Calculated properties

Compound & System & Functional & Remark & Stable charge with the Fermi level at the VBM of Si0.5Ge0.5 [e] & Stable charge with the Fermi level at the CBM of Si0.5Ge0.5 [e] \\
\hline
near-interface Ge vacancy in SiO$_{2}$/Si$_{0.5}$Ge$_{0.5}$(001) (Si$_{0.5}$Ge$_{0.5}$ pseudomorphic to Si) & Si$_{0.5}$Ge$_{0.5}$ side of interface 2, d = 4.9 Å, NN = 2 Ge + 2 Si & r2SCAN & one site in one model; shallow levels aren't counted; a nearby site is lower; a lower state of another sort isn't counted; the defect moves or rebonds away from this site & -1 & -2 \\